Calculated properties

formula & case & functional & remark & result \\
\hline
cubic yttria & Ca atom occupying an Y lattice site paired with a Hf atom occupying an Y lattice site, ground-state configuration in each charge state & DD-r2SCAN & not checked against measurements & trace of the relaxation volume tensor for q = -1, E$_F$ at the VBM -2.8 Å3; trace of the relaxation volume tensor for q = -1, E$_F$ at the CBM -7.5 Å3 \\
wurtzite ZnO doped with Si (4.17% of cation sites), charge-compensated by cation vacancies (4.17% of cation sites) & unstressed, one Zn$_{44}$Si$_2$O$_{48}$ SQS, uniform polarity inversion across the flat-layer hexagonal state & r2SCAN+rVV10 & not checked against measurements & ferroelectric switching barrier 96.8 meV per formula unit; energy difference between the reversed and initial states at fixed dopant positions 0.0 meV per formula unit; spontaneous polarization P$_s$ (half the switched charge along c) 85.9 μC cm⁻² \\